Calculated properties

Task: estimate the LAK ΔSCF on r2SCAN geometries result for an In atom (neighbours O at 2.04, 2.08, 2.32, 2.38 and 2.52 Å; H at 1.87 Å; nearest metal In at 3.09 Å; 1.87 Å from the defect) at interstitial H (charge -1; as H on metal; nearest metals In at 1.9 Å, In at 1.9 Å, In at 2.3 Å, In at 3.0 Å and Zn at 3.6 Å) in In-Zn-O in the amorphous phase (In:Zn at. ratio 5:1) (remark: not checked against measurements; a learned potential made the glass; usually not the lowest form at this charge; without the cell's charged background, about 0.2 eV higher per unit of positive charge).
Answer: In 3d BE shift vs. mean In BE of the defect-free film -0.32 eV

Task: estimate the LAK ΔSCF on r2SCAN geometries result for an In atom (with a share of the trapped electrons; neighbours O at 2.06, 2.21, 2.22, 2.24 and 2.29 Å; nearest metal In at 3.03 Å; 2.75 Å from the defect) at interstitial H (charge -1; as a hydroxyl; nearest metals Zn at 2.5 Å, In at 2.6 Å, In at 2.8 Å, In at 2.9 Å and In at 3.3 Å) in amorphous In-Ga-Zn oxide (In:Ga:Zn = 10:1:1) (remark: not checked against measurements; a learned potential made the glass; it may ionize in a larger cell; metals trap two of the electrons, and in HSE06 such forms are almost never as stable as charge +1; without the cell's charged background, about 0.2 eV higher per unit of positive charge).
Answer: In 3d BE shift vs. mean In BE of the defect-free film -0.44 eV

Task: estimate the LAK ΔSCF on r2SCAN geometries result for an In atom (neighbours O at 2.06, 2.15, 2.20 and 2.25 Å; H at 1.77 Å; nearest metal Zn at 3.03 Å; 1.77 Å from the defect) at an O vacancy with one H 2.6 Å away (charge -1; as H on metal; the missing O was bonded to 2 In and 2 Zn; the metals nearest to the vacant site are Zn at 1.6 Å, In at 1.9 Å, In at 2.1 Å, Zn at 2.5 Å and Zn at 3.5 Å) in amorphous In-Ga-Zn-O (In:Ga:Zn = 2:1:1) (remark: not checked against measurements; a learned potential made the glass; metals trap two of the electrons, and in HSE06 such forms are almost never as stable as charge +1; without the cell's charged background, about 0.2 eV higher per unit of positive charge).
Answer: In 3d BE shift vs. mean In BE of the defect-free film -0.08 eV

Q: What does HSE06 ΔSCF on r2SCAN geometries give for the nearest metal to an H on metal at an O vacancy holding two H (charge 0) in amorphous InGaZnO4 of low density (4.75 g/cm³) (remark: not checked against measurements; a learned potential made the glass; some sites include a lasting rearrangement of the glass)?
A: The highest In 3d core-level shift among 6 In sites, relative to the mean In 3d binding energy of the defect-free film is 0.31 eV, the dispersion (1 s.d.) of indium 3d core-level shifts among the 6 such sites occupied by indium is 0.18 eV, the Zn 2p binding energy minus its mean value in the defect-free film (averaged over 6 Zn sites) is 0.07 eV, the ΔEB(Zn 2p) relative to the Zn average in the defect-free film (minimum of 6 Zn sites) is -0.54 eV, the highest Zn 2p core-level shift among 6 Zn sites, relative to the mean Zn 2p binding energy of the defect-free film is 0.43 eV and the dispersion (1 s.d.) of zinc 2p core-level shifts among the 6 such sites occupied by zinc is 0.37 eV.

Q: What does r2SCAN ΔSCF give for an In atom (with a share of the trapped electrons; neighbours O at 2.14, 2.22, 2.24, 2.24 and 2.26 Å; nearest metal Ga at 3.15 Å; 1.98 Å from the defect) at an O vacancy (charge 0; the missing O was bonded to 3 In and 1 Ga; nearest metals Ga at 1.6 Å, In at 2.0 Å, In at 2.3 Å, In at 2.7 Å and Ga at 3.4 Å) in In-Ga-O in the amorphous phase (In:Ga at. ratio 3:1) (remark: not checked against measurements; a learned potential made the glass; it may ionize in a larger cell)?
A: The In 3d BE shift vs. mean In BE of the defect-free film is -0.26 eV.